Calculated properties

- P out-diffusion at the Mo(110) surface, 1.8 P atoms/nm², from its most stable site up to 2.15 Å deep to that on the surface: r2SCAN+rVV10 on rescaled rev-vdW-DF2 geometries (remark: not checked against measurements; metastable, as a structure with a displaced host atom lies over 1 eV lower; the saddle leads to a state with a displaced host atom; not the effective barrier, as the route passes a lower minimum that would trap the atom) transition-state energy relative to the initial state, excluding zero-point energy 0.01 eV
- H out-diffusion at the stepped Ru(10-15) surface, 1.0 H atoms/nm², from its most stable site 2.15 to 4.3 Å deep to that up to 2.15 Å deep: rev-vdW-DF2 (remark: not checked against measurements; not the effective barrier, as the route passes a lower minimum that would trap the atom) transition-state energy relative to the initial state, excluding zero-point energy 0.54 eV